Computed values

crystal & symmetry & method & result & experiment \\
\hline
intermetallic Ti$_{2}$VAg & P4$_{2}$/mmc, tetragonal & DFT (PBEsol) & elastic constant C33 294.5 GPa; elastic constant C44 62.16 GPa; Poisson's ratio (Hill average) 0.295; longitudinal speed of sound in a polycrystal 5.960 km/s; transverse speed of sound in a polycrystal 3.216 km/s; elastic Debye temperature 429.9 K & - \\
intermetallic Nb$_{2}$Mo$_{3}$ & R$\bar{3}$m, rhombohedral & HSE06 hybrid DFT & elastic constant C33 295.5 GPa; elastic constant C44 119.3 GPa; Poisson's ratio (Hill average) 0.327; longitudinal speed of sound in a polycrystal 6.187 km/s; transverse speed of sound in a polycrystal 3.138 km/s; elastic Debye temperature 413.0 K & Nb0.4Mo0.6 (alloy, bcc, Im-3m): Debye temperature = 429.4 K (calorimetric) \\
AgLiMgSe$_{4}$Ti & I$\bar{4}$, tetragonal & SOGGA & elastic constant C33 48.99 GPa; elastic constant C44 9.46 GPa; highest zone-centre vibration of the computed cell 340.4 cm⁻¹; Poisson's ratio (Hill average) 0.406; longitudinal speed of sound in a polycrystal 3.573 km/s; transverse speed of sound in a polycrystal 1.424 km/s & - \\
LaO$_{4}$Sb & I4$_{1}$/a, tetragonal & HSE06 hybrid DFT & elastic constant C33 168.1 GPa; elastic constant C44 39.48 GPa; Poisson's ratio (Hill average) 0.338; longitudinal speed of sound in a polycrystal 5.347 km/s; transverse speed of sound in a polycrystal 2.645 km/s; elastic Debye temperature 364.1 K & - \\
Hf2Ti2Al3 & P6/mmm & DFT (PBEsol) & elastic constant C33 221.2 GPa; elastic constant C44 67.59 GPa; Poisson's ratio (Hill average) 0.204; longitudinal speed of sound in a polycrystal 5.698 km/s; transverse speed of sound in a polycrystal 3.474 km/s; elastic Debye temperature 439.6 K & - \\
intermetallic CdAgBi & P6$_{3}$mc, hexagonal & rev-vdW-DF2 & elastic constant C33 64.18 GPa; elastic constant C44 12.11 GPa; Poisson's ratio (Hill average) 0.444 & - \\
intermetallic LaPdInGa$_{2}$ & I$\bar{4}$m2, tetragonal & DFT (PBEsol) & elastic constant C33 147.6 GPa; elastic constant C44 51.98 GPa; Poisson's ratio (Hill average) 0.299; longitudinal speed of sound in a polycrystal 4.289 km/s; transverse speed of sound in a polycrystal 2.295 km/s; elastic Debye temperature 279.1 K & - \\
Cl$_{6}$MgRbSb & P312, trigonal & DFT (PBEsol) & elastic constant C33 14.76 GPa; elastic constant C44 6.50 GPa; Poisson's ratio (Hill average) 0.334; longitudinal speed of sound in a polycrystal 2.982 km/s; transverse speed of sound in a polycrystal 1.490 km/s; elastic Debye temperature 158.0 K & - \\
Hf2InGa & P4/mmm & HISS & elastic constant C33 195.0 GPa; elastic constant C44 85.85 GPa; Poisson's ratio (Hill average) 0.254; longitudinal speed of sound in a polycrystal 4.236 km/s; transverse speed of sound in a polycrystal 2.431 km/s; elastic Debye temperature 297.7 K & - \\
Ge$_{3}$S$_{2}$Se$_{4}$ & P$\bar{3}$m1, trigonal & rVV10 & elastic constant C33 33.57 GPa; elastic constant C44 8.10 GPa; Poisson's ratio (Hill average) 0.317 & - \\
TaNb4 & I4/mmm & DFT (PBEsol) & elastic constant C33 273.0 GPa; elastic constant C44 23.81 GPa; Drude plasma energy (mean over directions) 8.480 eV; Drude plasma energy (in the basal plane) 8.614 eV; Drude plasma energy (along c) 8.208 eV; resistivity times mean free path, ρλ (mean over directions) 4.268 10⁻¹⁶ Ω m² & - \\
CaHNSr & R3m, rhombohedral & DFT (PBEsol) & elastic constant C33 72.22 GPa; elastic constant C44 26.95 GPa; Poisson's ratio (Hill average) 0.216; longitudinal speed of sound in a polycrystal 5.269 km/s; transverse speed of sound in a polycrystal 3.170 km/s; elastic Debye temperature 403.5 K & - \\
GeO2 & I41/amd & r2SCAN meta-GGA & elastic constant C33 282.5 GPa; elastic constant C44 94.89 GPa; Poisson's ratio (Hill average) 0.289; longitudinal speed of sound in a polycrystal 7.713 km/s; transverse speed of sound in a polycrystal 4.204 km/s; elastic Debye temperature 639.8 K & GeO2 (amorphous): Poisson's ratio = 0.192, longitudinal speed of sound = 3.61 km/s (290 K); GeO2 (rutile, P42/mnm): transverse speed of sound = 4.902 km/s (293 K, Hill average of single-crystal elastic constants, ultrasonic pulse); GeO2 (tetragonal, P42/mnm): Debye temperature = 870 K \\
AlO$_{6}$Sb$_{2}$Sc & R3m, rhombohedral & DFT-LDA & elastic constant C33 177.1 GPa; elastic constant C44 24.52 GPa; highest zone-centre vibration of the computed cell 765.8 cm⁻¹; energy of mixing from SbAlO3 and SbScO3 in the R3m structure 8.101 meV/atom; Poisson's ratio (Hill average) 0.320; longitudinal speed of sound in a polycrystal 5.559 km/s & - \\
BTaTe & R$\bar{3}$m, rhombohedral & rVV10 & elastic constant C33 81.35 GPa; elastic constant C44 26.34 GPa; Poisson's ratio (Hill average) 0.225 & - \\
Ca2Rh3P & R-3m & HSE06 hybrid DFT & elastic constant C33 225.7 GPa; elastic constant C44 35.64 GPa; Poisson's ratio (Hill average) 0.320; longitudinal speed of sound in a polycrystal 5.436 km/s; transverse speed of sound in a polycrystal 2.798 km/s; elastic Debye temperature 365.5 K & - \\
GeRu$_{2}$SiY & I4mm, tetragonal & DFT (PBEsol) & elastic constant C33 229.7 GPa; elastic constant C44 67.22 GPa; Drude plasma energy (mean over directions) 4.475 eV; Drude plasma energy (in the basal plane) 3.913 eV; Drude plasma energy (along c) 5.427 eV; resistivity times mean free path, ρλ (mean over directions) 13.14 10⁻¹⁶ Ω m² & - \\
C$_{4}$NbSi$_{2}$Ta & P3m1, trigonal & DFT (PBEsol) & elastic constant C33 404.1 GPa; elastic constant C44 49.92 GPa; Poisson's ratio (Hill average) 0.307; longitudinal speed of sound in a polycrystal 7.102 km/s; transverse speed of sound in a polycrystal 3.745 km/s; elastic Debye temperature 542.2 K & - \\
intermetallic HfAgZn$_{4}$ & P4/mmm, tetragonal & DFT (PBEsol) & elastic constant C33 141.3 GPa; elastic constant C44 80.70 GPa; Drude plasma energy (mean over directions) 5.762 eV; Drude plasma energy (in the basal plane) 6.387 eV; Drude plasma energy (along c) 4.245 eV; resistivity times mean free path, ρλ (mean over directions) 11.45 10⁻¹⁶ Ω m² & - \\
cadmium tin arsenide (CdSn$_{2}$As$_{2}$) & R$\bar{3}$m, rhombohedral & DFT-LDA & elastic constant C33 87.98 GPa; elastic constant C44 22.66 GPa; Poisson's ratio (Hill average) 0.302; longitudinal speed of sound in a polycrystal 3.716 km/s; transverse speed of sound in a polycrystal 1.977 km/s; elastic Debye temperature 230.0 K & - \\
Al$_{2}$Cu$_{2}$Nb$_{2}$NiRh & P$\bar{4}$m2, tetragonal & DFT (PBEsol) & elastic constant C33 219.1 GPa; elastic constant C44 88.40 GPa; Poisson's ratio (Hill average) 0.382; longitudinal speed of sound in a polycrystal 5.674 km/s; transverse speed of sound in a polycrystal 2.484 km/s; elastic Debye temperature 347.8 K & - \\
intermetallic BaAg$_{2}$Sn$_{3}$ & P6/mmm, hexagonal & HSEsol & elastic constant C33 115.1 GPa; elastic constant C44 13.04 GPa; Poisson's ratio (Hill average) 0.329; longitudinal speed of sound in a polycrystal 3.384 km/s; transverse speed of sound in a polycrystal 1.707 km/s; elastic Debye temperature 192.4 K & - \\
Pt4S5Te3 & P3m1 & rVV10 & elastic constant C33 37.78 GPa; elastic constant C44 12.15 GPa; Poisson's ratio (Hill average) 0.304 & - \\
AsB$_{3}$GaN$_{3}$ & P3m1, trigonal & DFT (PBEsol) & elastic constant C33 589.0 GPa; elastic constant C44 124.3 GPa; Poisson's ratio (Hill average) 0.277; Vickers hardness (empirical estimate) 17.12 GPa; longitudinal speed of sound in a polycrystal 8.563 km/s; transverse speed of sound in a polycrystal 4.757 km/s & - \\